bare TiN(100), surface Ti atom (bonded to 5 N, and to F of the adsorbate; 0.1 Å above the adsorbate-free surface's top heavy atom) beside adsorbed atomic F, coverage 0.86 per nm² by RPBE ΔSCF on r2SCAN+rVV10 geometries (remark: its lab check passed, but had no case like this; its calibration, in a metal, may not carry over) → Ti 2p3/2 XPS peak position on a Fermi-referenced binding-energy scale calibrated with one measured line 455.55 eV
clean C54-TiSi2(001), surface Ti atom (bonded to H and 8 Si; 0.1 Å below the adsorbate-free surface's top heavy atom) beside intact adsorbed acetone, coverage = 0.64/nm2 by PBEsol ΔSCF on r2SCAN+rVV10 geometries (remark: its lab check passed, but had no case like this; the thin slab distorts; the surface is metastable, as it has a lower form; its calibration, in a metal, may not carry over) → Ti 2p3/2 XPS peak position on a Fermi-referenced binding-energy scale calibrated with one measured line 453.69 eV
a-HfO2 between two TiN(001) contacts (5.2 extra O/nm²), Ti atom (bonded to 2 O at 1.91 to 1.94 Å and 5 N at 2.11 to 2.62 Å; 0.4 Å outside the electrode's outer plane) in a stack by PBEsol ΔSCF on r2SCAN geometries (remark: atoms' shifts narrowly missed their lab check; one small model of the interface; the stack has a lower, rebuilt form) → Fermi-level-referenced Ti 2p3/2 binding energy (calibrated with one measured line) 456.47 eV, relative Ti 2p binding energy (mean line inside the electrode set to zero) 0.97 eV, initial-state contribution to the Ti 2p core-level shift relative to the mean line inside the electrode 0.73 eV, final-state relaxation contribution to the Ti 2p binding-energy shift with respect to the average line inside the electrode 0.24 eV
chlorinated rutile TiO2(110), with 2.6 terminal Cl and 2.6 bridging Cl per nm², surface Ti atom (bonded to 6 O; 2.3 Å below the surface's top heavy atom) by PBEsol ΔSCF on r2SCAN+rVV10 geometries (remark: its lab check passed, but had no case like this; its calibration, in a metal, may not carry over; less sure for a transition metal in a compound) → Ti 2p3/2 XPS binding energy on the vacuum scale with single-line experimental calibration 463.40 eV